DFT results

[transition-state theory on HSE06-D3(BJ)//r2SCAN+rVV10] methylated amorphous SiO₂ model of SiOCH (2.8 × 10¹⁴ Si-CH₃/cm², 1.4 × 10¹⁴ OH/cm²) following chemisorption by O-H* + MoOCl₄ → O-MoOCl₃* + HCl, reaction MoOCl3* + H2 → MoHCl3(OH)*, lateral cell area 1.45 nm², under 10 Pa of gas (remark: not checked against measurements; one patch of a glass that a learned potential made; the product can fall back, so it assumes a further step that takes 1 s; the reference surface relaxed to a lower form; the slab may have a lower form; with estimated vibrations): log10 of the net turnover frequency in s⁻¹ at 150 °C, neglecting competing reactions = -22.4, log10 of the net turnover frequency in s⁻¹ at 250 °C, neglecting competing reactions = -17.8, log10 of the net turnover frequency in s⁻¹ at 350 °C, neglecting competing reactions = -16.4, log10 of the net turnover frequency in s⁻¹ at 450 °C, neglecting competing reactions = -15.8